Simulation summary

We ran HISS on C$_{9}$H$_{5}$N in P$\bar{1}$, triclinic (remark: doubtful) and found that its hole effective mass (harmonic mean over directions) is 3.090 m₀.
When C4H20Cl6Ir2O6 in P-1 (-1.5% uniaxial strain along [100]) is calculated with r²SCAN+D3(BJ) (remark: doubtful), the hole effective mass (harmonic mean over directions) is 7.651 m₀.
We ran SCAN+rVV10 on K6AsBi in P-6m2 (remark: doubtful) and found that its hole effective mass (harmonic mean over directions) is 1.679 m₀.
We ran DFT-r2SCAN on NbSeSH in R3m, rhombohedral (-4.5% uniaxial strain along [11-20]) and found that its hole effective mass (harmonic mean over directions) is 0.679 m₀.
When ordered CuCl$_{0.5}$I$_{0.25}$Br$_{0.25}$ in I$\bar{4}$, tetragonal is calculated with r²SCAN+rVV10, the hole effective mass (harmonic mean over directions) is 0.790 m₀.
We ran rev-vdW-DF2 on ordered InAl$_{0.5}$Ga$_{0.5}$Se$_{3}$ in R3m, rhombohedral (+0.75% uniaxial strain along [11-20]) and found that its hole effective mass (harmonic mean over directions) is 0.680 m₀, its strain energy per atom is 0.303 meV per atom and its longitudinal stress in uniaxial tension (+) or compression (−) is 0.522 GPa.
When C$_{30}$H$_{36}$Br$_{2}$N$_{2}$O$_{4}$ in P$\bar{1}$, triclinic (at 1.5 GPa) is calculated with r²SCAN+D4 (remark: doubtful), the hole effective mass (harmonic mean over directions) is 2.189 m₀.
We ran DFT-PBEsol on ilmenite-type MgGeO3 in R-3 (-1% uniaxial strain along [1-100]) (remark: doubtful) and found that its hole effective mass (harmonic mean over directions) is 1.685 m₀.
We ran vdW-DF-C09 on C$_{18}$H$_{14}$N$_{2}$S$_{4}$ in P2$_{1}$/c, monoclinic (+1% biaxial strain in the (100) plane) (remark: doubtful) and found that its hole effective mass (harmonic mean over directions) is 5.686 m₀.
We ran DFT-PBEsol on SnSi$_{4}$O$_{9}$ in C2, monoclinic and found that its hole effective mass (harmonic mean over directions) is 2.832 m₀, its isotropic shear modulus μ (Hill approximation) is 65.26 GPa, its modulus of elasticity (Hill average) is 166.8 GPa, its ν$_{H}$ is 0.278 and its v$_{L}$ (polycrystal) is 7.285 km/s.
When C$_{7}$H$_{5}$Br$_{2}$NO$_{2}$ in P$\bar{1}$, triclinic (-3% uniaxial strain along [001]) is calculated with r²SCAN+D3(BJ), the hole effective mass (harmonic mean over directions) is 2.909 m₀.
We ran LMBJ on BiPbPO$_{6}$ in P312, trigonal and found that its hole effective mass (harmonic mean over directions) is 0.781 m₀.
We ran HLE17 on MgCaPH in R$\bar{3}$m, rhombohedral (+1% biaxial strain in the (0001) plane) and found that its hole effective mass (harmonic mean over directions) is 0.589 m₀.
We ran DFT-r2SCAN on HfZr3Se12 in Cm (+3% uniaxial strain along [010], other dimensions held) and found that its hole effective mass (harmonic mean over directions) is 0.644 m₀.
We ran WC on Al5InSb2As4 in P3m1 and found that its hole effective mass (harmonic mean over directions) is 0.168 m₀.
When CdAg$_{2}$SiSe$_{2}$Te$_{2}$ in Pc, monoclinic is calculated with DFT-r2SCAN, the hole effective mass (harmonic mean over directions) is 0.308 m₀ and the configurational energy (Fmm2 ordering taken as zero) is -7.605 meV per atom.
We ran DFT-PBEsol on ordered Zr$_{0.75}$Ti$_{0.25}$O$_{2}$ in I$\bar{4}$2m, tetragonal (+1.6% biaxial strain in the (001) plane, other dimensions held) (remark: doubtful) and found that its hole effective mass (harmonic mean over directions) is 1.689 m₀.
We ran DFT-PBEsol on Ca$_{4}$Mg$_{2}$As$_{2}$BiSb in Cm, monoclinic (+1% uniaxial strain along [001], other dimensions held) and found that its hole effective mass (harmonic mean over directions) is 0.413 m₀, its strain energy per atom is 0.449 meV per atom and its longitudinal stress in uniaxial tension (+) or compression (−) is 0.579 GPa.
When HfCa$_{6}$S$_{8}$ in Fm$\bar{3}$m, cubic is calculated with DFT-PBEsol, the hole effective mass (harmonic mean over directions) is 0.601 m₀, the isotropic shear modulus μ (Hill approximation) is 36.61 GPa, the modulus of elasticity (Hill average) is 89.90 GPa, the C$_{11}$ is 119.9 GPa and the C$_{12}$ is 22.58 GPa.
We ran DFT-r2SCAN on InKSe$_{2}$ in I$\bar{4}$2d, tetragonal and found that its hole effective mass (harmonic mean over directions) is 0.637 m₀.
When ordered Li$_{2}$TlAlSe$_{1.5}$S$_{2.5}$ in P1, triclinic is calculated with DFT-PBEsol, the hole effective mass (harmonic mean over directions) is 0.540 m₀.
When Sn$_{2}$BaTe$_{3}$ in P$\bar{3}$m1, trigonal is calculated with DFT-r2SCAN, the hole effective mass (harmonic mean over directions) is 0.206 m₀.
When ZnPb$_{3}$S$_{4}$ in P$\bar{4}$3m, cubic is calculated with HLE16, the hole effective mass (harmonic mean over directions) is 0.903 m₀.
When AgCd2AlSe4 in Cm is calculated with TASK (remark: doubtful), the hole effective mass (harmonic mean over directions) is 0.702 m₀.